Calculated properties

crystal  space group  system  method  remark  result
SiO2 layer on the (110) surface of silicon  -  O atom (bonded to 2 Si at 1.61 to 1.63 Å with an angle of 160°; 3.5 Å from the defect's centre; 2.8 Å into the amorphous SiO2 from the interface) at a Si dangling bond (backed by two O and one Si) with added SH (charge 0; 2.1 Å into the amorphous SiO2 from the interface) in a stack  HSE06 ΔSCF  atoms' shifts narrowly missed their lab check; one small model of the interface  core-level O 1s binding-energy shift (relative to the mean line inside the amorphous SiO2 without the defect) -0.05 eV
WSi2  -  [001]-oriented step edge on the (110) face, C11b structure, unreconstructed, one layer high  PBEsol  not checked against measurements; fitted to a few narrow terraces  step-step repulsion coefficient A (in an energy per length of A/w² for terraces of width w) 816 meV Å
H/Si(001)-(2×1) (fully covered apart from the reacting sites)  -  band of the Si-Si stretch of SiH3 bonded to Si (mixed with the motion of the slab's own bonds; one mode per cell) at the reacting site after the step SiH3CH3(g) → SiH3* + CH3* (at the two atoms of one dimer (bare Si and bare Si)), 2.4 nm² cell  rev-vdW-DF2  the product may have lower forms  mean length of the stretching bonds 2.346 Å
(-111)-oriented monoclinic HfO2 after surface hydroxylation (2.3 × 10¹⁴ terminal and 2.3 × 10¹⁴ bridging OH groups/cm²)  -  surface O atom (bonded to Hf, and to Si of the adsorbate; accepting an H bond from O; level with the adsorbate-free surface's top heavy atom) beside the adsorbed product of the step O-H* + SiH2(NEt2)2 → O-SiH2(NEt2)* + HNEt2, coverage 0.76 per nm²  PBEsol ΔSCF on r²SCAN+rVV10 geometries  its lab check passed, but had no case like this; the product may have lower forms  core-level O 1s binding energy (from the vacuum level of the adsorbate-free surface, calibrated to one measured line) 535.70 eV; core-level O 1s binding-energy shift (relative to the substrate's own line) 0.35 eV
a-InGaZnO (In:Ga:Zn = 5:1:3) with one O atom replaced by F  -  -  HSE06 (relaxed in HSE06)  a learned potential made the glass; not checked against measurements; the sites that gave a value needn't be typical; some of the neutral vacancies are shallow in r2SCAN, and may ionise in a larger cell  standard deviation over sites of the Fermi level, counted upwards from the conduction band minimum, at which the ion takes two electrons and parts into a neutral O vacancy and a distant ion (charge +1) 0.27 eV
SiO2 (amorphous, surface OH: 4.1 nm⁻²)  -  band of the twist of CH2 bonded to two C (mixed with the twist of CH2 bonded to C and N; the higher in wavenumber of 2 such; one mode per cell) at the reacting site after the step O-H* + SiMe3(NC4H8) → O-SiMe2(NC4H8)* + CH4, 1.5 nm² cell  r²SCAN+rVV10  one small patch, and a learned potential made the glass; the product may have lower forms  share of the named motion in the band 28 %
transition state for diffusion of B into the Si-terminated hexagonal MoSi2(10-11) surface  -  1.4 B atoms/nm², between its most stable site up to 2.15 Å deep and that 2.15 to 4.3 Å deep  rev-vdW-DF2  the saddle leads to a state with a displaced host atom  vibrational frequency of B in the fixed host (lower of two modes across the path) 554 cm⁻¹; vibrational frequency of B in the fixed host (higher of two modes across the path) 559 cm⁻¹
a bilayer of GaSe-type GaInS2 (S-In-Ga-S from the bottom) on HfSe2 in AbC AccA stacking  -  sites lettered from the bottom, anions in capitals, strained to a common lattice  optB86b-vdW  not checked against measurements  valence band maximum relative to the vacuum above -5.293 eV; conduction band minimum relative to the vacuum above -4.823 eV
F diffusion along the coincidence-site-lattice interface between Ir(111) and O-terminated α-quartz SiO2(0001)  -  matched at 13:4 surface cells, rotated by 13.9°, SiO2 strained by -0.4% and -0.4%  r²SCAN  this method missed its lab check; an idealized interface; metastable, as the host can rebuild around the defect; some host atoms leave their sites in the lowest form; the defect probably lies lower away from the interface  energy of the interstitial F above the most stable state of F there 0.00 eV
H3PO4-mediated Si–O bond scission in aqueous SiF3-OZr(OH)3 (a molecular model of zirconium silicate)  -  3 further explicit waters, etchant at 1 mol/L, associative path  ωB97M-V/SMD//B3LYP-D4  this method missed its lab check; includes the metal's uptake of water; the metal may hold too few waters; forms with a further bridge, which can be much lower, were left out  electronic energy of the reactant complex relative to the separated reactants -131.7 kJ/mol; electronic energy of the first transition state relative to the separated reactants (Si-O forms) -99.9 kJ/mol; electronic energy of the first intermediate relative to the separated reactants (adduct) -136.7 kJ/mol; electronic energy of the second transition state relative to the separated reactants (2 H transfers) -101.2 kJ/mol; electronic energy of the second intermediate relative to the separated reactants (adduct) -120.4 kJ/mol; electronic energy of the product complex relative to the separated reactants -80.0 kJ/mol
transition state for the gas-phase addition reaction RuOF4 + H2S → Ru(OH)(SH)F4  -  triplet path  ωB97X-D3(BJ)  spin-contaminated  magnitude of the imaginary frequency 1656 cm-1; O-S distance (additional bond between the two reactants) 2.46 Å; O-S Mayer bond order (additional bond between the two reactants) 0.16; total Hirshfeld charge on the first reactant's atoms -0.32 e; net spin population on the first reactant's atoms 2.32
amorphous In-Zn oxide (In:Zn = 1:5)  -  Zn atom (bonded to 4 O at 1.92 to 2.07 Å), defect-free, quenched sample 3  HSE06 on r²SCAN geometries  such values missed their lab check; a learned potential made the glass  quadrupole coupling C_Q of ⁶⁷Zn 22.5 MHz
Fe(110) with an adatom  -  reaction FeCl2* + pyridine(g) → FeCl2(py)* (py = pyridine) at the added Fe atom (originally bonded to 4 Fe), 1.44 nm² cell  RPBE//r²SCAN+rVV10  not checked against measurements; a state may be metastable  reaction energy of the ligand's uptake -1.02 eV
GaN (wurtzite), Gd content 33.3% of cation sites  -  (0001) film at +2% biaxial strain, one quasi-random Ga32Gd16N48 cell, lowest unconstrained path found for polarization reversal in 48 formula units  HSE06 on r²SCAN+rVV10 geometries  not checked against measurements  switching barrier 42.4 meV per formula unit
Ru  P6_3/mmc  interstitial oxygen atom paired with a substitutional sulfur atom on the ruthenium site, 96-site supercell, 3.34 Å apart, sharing no host neighbours, O beside 4 Ru  PBEsol on rescaled r²SCAN geometries  not checked against measurements; the interaction reaches far, so further shells and periodic images may matter  binding energy (positive if they attract) 0.308 eV
amorphous In-Ga oxide (In:Ga = 1:5)  -  Ga atom (bonded to 4 O; 3.74 Å from the defect) at an O vacancy (charge 0; the missing O was bonded to 3 Ga; nearest metals Ga at 1.4 Å, Ga at 1.7 Å, Ga at 2.1 Å, Ga at 3.1 Å and Ga at 3.6 Å)  r²SCAN  not checked against measurements; a learned potential made the glass; with the core hole its sign may differ  initial-state Ga 1s binding-energy shift (relative to its element's mean in the defect-free film) -0.16 eV; initial-state Ga 1s binding-energy shift (relative to the same atom without the defect) 0.09 eV
pre-reaction complex for MoOCl4 + SiH3OSiOSiH3 → MoO(SiCl(OSiH3)2)Cl3 in the gas phase  -  singlet; second reactant: a molecular model of a twofold Si, which is a silylene; surface modeled: silica  r²SCAN-D4//ωB97X-D3(BJ)  not checked against measurements  enthalpy at 298 K relative to the separated reactants -52.0 kJ/mol
Rh  Fm-3m  solute Al on the (111) surface, unreconstructed, with the B step (close-packed, with a triangular microfacet), on the vicinal (332) surface with terraces 12.3 Å wide, one Al per 8.0 Å of step  PBEsol  the same calculation in r2SCAN+rVV10 missed its lab check  binding energy to the step (from its best terrace site to its best step site, positive if it gathers at steps) 0.21 eV; change in the step energy per length (on moving the Al from the terrace to the step) -26 meV/Å; log10 of the ratio of its best step site's occupancy to its best terrace site's (dilute Boltzmann estimate at 25 °C) 3.5; log10 of the ratio of its best step site's occupancy to its best terrace site's (dilute Boltzmann estimate at 200 °C) 2.2; log10 of the ratio of its best step site's occupancy to its best terrace site's (dilute Boltzmann estimate at 400 °C) 1.6
amorphous In-Zn oxide (In:Zn = 1:2)  -  In atom (bonded to 5 O; 3.21 Å from the defect) at interstitial H (charge -1; as a hydroxyl; nearest metals Zn at 2.3 Å, Zn at 2.4 Å, In at 2.8 Å, Zn at 3.0 Å and In at 3.0 Å)  HSE06 on r²SCAN geometries  such values missed their lab check, which had only other elements; a learned potential made the glass; it may ionize in a larger cell; metals trap two of the electrons, and in HSE06 such forms are almost never as stable as charge +1  quadrupole coupling C_Q of ¹¹⁵In 266 MHz
uncoated rutile-phase SnO2(110)  -  ordered monolayer of the sulfonic acid C12H26O3S (R-SO3H → RSO3* + H*, R = dodecyl, H* on a surface anion), 2.33 molecules per nm², 1 per cell  r²SCAN+rVV10 on rev-vdW-DF2 geometries  not checked against measurements; sensitive to the slab's thickness  reaction energy per molecule (from the uncoated surface and the gas, negative if favourable) -4.26 eV
initially unpassivated, dimerized diamond (100) in the symmetric (2×1) structure, after adsorbing 2.0 chlorine atoms per nm²  -  reaction 1/2 Cl2(g) → Cl(surface), 1.01 nm² cell  rev-vdW-DF2//r²SCAN+rVV10  r2SCAN+rVV10 missed its lab check on metals; r2SCAN+rVV10's magnetism here may be an artefact  mean reaction energy (from zero up to this coverage) -2.13 eV
an O vacancy near the interface of amorphous SiO2 on β-Ga2O3(010)  -  3.1 Å into the amorphous SiO2 from interface 1, at a site bonded to 2 Si  HSE06  one site in one model; a metastable level; a nearby site is lower; a lower state of another sort isn't counted; this method missed its lab check  transition level above valence band of amorphous SiO2 (+1/0) 1.53 eV; transition level below conduction band of amorphous SiO2 (+1/0) 5.94 eV
BN  F-43m  interstitial Fe, charge -1, 1 unpaired electron  PBEsol (partly with r²SCAN force constants) + T-matrix  not checked against measurements; the defect's scattering is probably a little low; a charged defect's resonance can depend on the cell's size; leaves out scattering by the defect's spin or reorientation; from a small supercell, whose images affect the defect strongly; sensitive to a small gap between the defect's levels  lowest resonant phonon-scattering frequency (sharp or broad, from the scattering phase shifts) 3.6 THz
amorphous mixed oxide of indium, gallium and zinc in the atomic proportions 3:2:1  -  Zn atom (bonded to 4 O; 3.68 Å from the defect) at an O vacancy (charge +2; the missing O was bonded to 1 In, 1 Ga and 1 Zn; nearest metals In at 2.2 Å, Ga at 2.5 Å, Zn at 2.7 Å, Zn at 2.7 Å and In at 3.5 Å)  HSE06 on r²SCAN geometries  such values missed their lab check; a learned potential made the glass; the sign means little, as η is near 1  quadrupole coupling C_Q of ⁶⁷Zn -20.8 MHz
reaction CO* → C* + O* on Ni/Si-terminated NiSi(111) precovered with 8.6 CO per nm²  -  1.16 nm² cell  r²SCAN+rVV10//rev-vdW-DF2  the same calculation in rev-vdW-DF2 missed its lab check on clean surfaces' barriers; the layer rearranges into a higher form than its reference, and a lower one may exist; the barrier may be far too high, as the path may not begin at the reactant's lowest pose; the surface itself rearranges  activation barrier from the adsorbed reactant 1.38 eV
the reaction SiCl4* → SiCl3* + Cl* on Si-terminated C54-TiSi2(111) precovered with 10.3 Cl per nm²  -  1.36 nm² cell  rev-vdW-DF2  the layer has a lower arrangement that the search missed; the barrier may be too high, as the path starts above the reactants' lowest state; the surface itself rearranges; counts from the reactant's rearranged layer; the top may be too high, as its layer is in a higher form than the reactant's; may include a further rebuilding of the surface; the barrier may be too low, as DFT didn't follow the whole path  Si-Cl distance in the transition state (breaking bond) 2.85 Å; magnitude of the transition state's imaginary frequency (rigid slab) 53 cm-1; net Bader charge on the adsorbate in the transition state -0.55 e; zero-point correction to the forward barrier -0.04 eV
8-formula-unit BaTiO3 perovskite supercell with 2 Na substituted for Ba and 2 Nb for Ti  -  one quasi-random cell, stress-free, space group Cm, pseudocubic axes a ≤ b ≤ c, single domain at 0 K and fixed strain  LDA  the same calculation in r2SCAN+rVV10 missed its lab check; the cell is polar, so this may be a frozen ferroelectric's response  mean static permittivity 112; static permittivity along a 146; static permittivity along b 146; static permittivity along c 46.1
a Ga dangling bond (backed by three N) with added OH near the interface of Si3N4 on the polar faces of Al0.25Ga0.75N  -  0.6 Å into the Al0.25Ga0.75N from interface 1, the metal face, (0001), of Al0.25Ga0.75N against Si3N4  TASK  one site in one model; shallow levels aren't counted; a lower structure may be missing; the passivant also bonds to other atoms; the carrier is trapped on other atoms nearby; its depth differs with its charge  stable charge with the Fermi level at the VBM of Al0.25Ga0.75N 2 e; stable charge with the Fermi level at the CBM of Al0.25Ga0.75N 0.00 e
unpassivated germanium (100) in the p(2×2) tilted-dimer structure  -  O atom (in CH3O; bonded to C, and to Ge of the surface) of the adsorbed product of the step MeOH → OMe* + H* (MeOH dissociates at a bond to H), coverage 0.78 per nm²  r²SCAN on r²SCAN+rVV10 geometries  the product may have lower forms  Bader charge of O (ground state) -1.16 e; Bader charge of O (with the core hole, counting its charge) -0.70 e; adsorbate's gain of Bader electrons with the core hole (which overstates the charge transfer) 0.34
amorphous InGaZnO4 (cooled at 270 K/ps)  -  Zn atom (bonded to 4 O; 3.86 Å from the defect) at an O vacancy holding one H (charge -1; as H on metal; the missing O was bonded to 1 In, 1 Ga and 2 Zn; nearest metals Ga at 1.7 Å, Zn at 1.9 Å, In at 2.1 Å, Zn at 2.2 Å and Zn at 3.4 Å)  LAK on r²SCAN geometries  such values missed their lab check; a learned potential made the glass; metals trap two of the electrons, and in HSE06 such forms are almost never as stable as charge +1  quadrupole coupling C_Q of ⁶⁷Zn 25.8 MHz
wurtzite ZnO  -  Cu_Zn-Mg_Zn complex, charge +1, spin 1, about C1 symmetry, nucleus: Cu with 4 O at 1.89 to 1.90 Å, part of the defect and with the most spin  PBEsol on HSE06 geometries  transition-metal guests' couplings missed their lab check; the orbital term is left out, and may be large  axial ⁶³Cu hyperfine coupling b (A∥ = a + 2b) 41.4 MHz
one Si atom on free-standing graphene with a divacancy rebuilt as three pentagons and three heptagons  -  at the transition state for passing through  r²SCAN+rVV10  bonds of the sheet break open  distance from the sheet's mid-plane 1.06 Å; Bader charge of Si 2.00 e; magnetic moment in the PAW sphere of Si 0.00 μB; shortest distance from the guest Si to the sheet's C 1.86 Å; largest displacement of an atom of the sheet 0.83 Å; deformation energy of the sheet 7.15 eV